monoclinic KVBr6 (space group C2/m, monoclinic) was studied in HSE06, where its calculated band gap equals 1.39 eV.

Within PBEsol, orthorhombic Na2PtSe2 (space group Cmc21, orthorhombic) is found to have a calculated band gap of 0.82 eV.

Within HSE06, Ag2HgSnS2Te2 (space group Fmm2) is found to have a calculated band gap of 0.38 eV.

orthorhombic LiAgSe (space group Cmme, orthorhombic) (with the lattice vectors of LiAgS) was studied in r2SCAN, where its calculated band gap equals 1.74 eV.

HfV2CN2 (space group I4mm) was studied in optPBE-vdW, where its calculated band gap equals 0.00 eV.

trigonal Al3As3Si3SeS2 (space group P31m, trigonal) was studied in DD-RSH-CAM, where its calculated band gap equals 2.08 eV.

half-Heusler TiIrAs was studied in HSE06, where its calculated band gap equals 1.57 eV.

cubic TaPtTl (space group F-43m, cubic) was studied in r2SCAN, where its calculated band gap equals 1.13 eV.

As measured, InSbSe3 (α, orthorhombic) has a band gap of 1.1 eV. Within GW (G0W0@HSE06), InSbSe3 (space group Cmc21) is found to have a calculated band gap of 0.80 eV.

Within AM05, monoclinic SrZn2AlSi (space group C2, monoclinic) is found to have a calculated band gap of 0.00 eV.

When InSn (phase not stated) is measured, the band gap is 0 eV (a metal, no gap). tetragonal InSn (space group P4/mmm, tetragonal) was studied in HSE06, where its calculated band gap equals 0.00 eV.

Within PBEsol, tetragonal TaPd2Ni (space group P4/mmm, tetragonal) (under biaxial strain of -1.2% in the (001) plane) is found to have a calculated band gap of 0.00 eV.

Within HSE06, monoclinic Cs2Te5 (space group C2/m, monoclinic) is found to have a calculated band gap of 1.16 eV.

Within N12, hexagonal CsRbSc2O4 (space group P-6m2, hexagonal) is found to have a calculated band gap of 2.75 eV.

Within PBEsol, trigonal In2AlP2Bi (space group P-3m1, trigonal) is found to have a calculated band gap of 0.00 eV.

cubic ScTaAl4 (space group F-43m, cubic) was studied in HISS, where its calculated band gap equals 0.00 eV.